Calculated properties

A neutral Zn vacancy defect (v_Zn) in ordered Cd0.5Zn1.5SnO4 (space group R-3m) (28-atom cell, from the pure elements) was studied in r2SCAN, where its energy of formation equals 6.45 eV. ordered In0.8Ga0.2As (space group R3m) was studied in PBEsol, where its heat of formation equals -0.20 eV per atom. Mg2Hg4MnZnTe8 (space group I-42m) was studied in HISS, where its net magnetization equals 0.31 μ_B/atom. Within OFR2, the (100) surface of intermetallic Ag2In2Sn (space group P4/mbm) (16.4 Å film) is found to have a computed electronic band gap of 0.00 eV. Within MS-PBEl, the (11-20) surface of yttrium silver selenide YAgSe2 (space group P-3m1) (12.1 Å film) is found to have an E_vac − E_VBM of 5.27 eV. Within SevenNet-0 (machine-learned potential), P substituting for Te (site 2 of 2) in Ge8SSe5Te2 (space group Pm) (1 in 4) (remark: doubtful: it includes the strain energy of another functional's geometry) is found to have a ΔE_sub of 0.34 eV. Within PBEsol, a (100) film of intermetallic CaCu9Cd2 (about 8 Å thick) is found to have a WF of 4.50 eV. Within r2SCAN, the (010) surface of V2TiMoO8 (space group Immm) (9.8 Å film) is found to have a mean density of states in a window of roughly ±0.2 eV centred on E_F of 0.190 states/eV per atom, a degree of spin polarisation around E_F of 99.54 % and a maximum site-projected spin moment of 1.591 μB. The (110) surface of Mg3Zn2In (space group P4/mmm) (4.6 Å film) was studied in PBEsol+D3 (remark: doubtful: it includes the strain energy of another functional's geometry), where its surface energy equals 1.08 J/m². Within LDA, a neutral F interstitial in MgY2S4 (space group Cmc21) (42-atom cell, from the pure elements) (remark: doubtful: it includes the strain energy of another functional's geometry) is found to have an energy of formation of -2.49 eV. The (10-10) surface of scandium palladium phosphide ScPdP (space group P-62m) (17.0 Å film) was studied in HSE06 (remark: doubtful: it includes the strain energy of another functional's geometry), where its surface energy equals 1.77 J/m². The (11-20) surface of CaCu3 (space group R-3m) (4.1 Å film) was studied in PET-MAD-S 1.6 (machine-learned potential), where its surface energy equals 1.26 J/m². Within r²SCAN+D3(BJ), CuAgN2C2O2 (space group P-1) is found to have an absorption edge at α = 10 μm⁻¹ of 2.953 eV, a reflectance (589 nm) of 17.19 %, a real part of the complex refractive index at 589 nm of 2.417, an extinction coefficient k at 589 nm of 0.001, a real part of the complex refractive index at 193 nm of 1.294 and an extinction coefficient k at 193 nm of 1.095. Within rVV10, a sheet of ordered HfS0.5Se1.5 (space group P2/m) (2 layers) is found to have an orientationally averaged effective hole mass (harmonic average) of 0.196 m_e. Within r2SCAN, a neutral Na vacancy defect (v_Na) (site 2 of 2) in sodium nickel tin oxide Na2NiSnO4 (space group P2/m) (32-atom cell) is found to have a mean outward displacement of first-shell atoms from the defect site of 0.096 Å and a maximum host-atom displacement of 0.127 Å. Si substituting for Ga in Sc2Ag3Ga2 (space group C2/m) (1 in 8) was studied in HSE03, where its mean density of states in a window of roughly ±0.4 eV centred on E_F equals 0.453 states/eV per atom.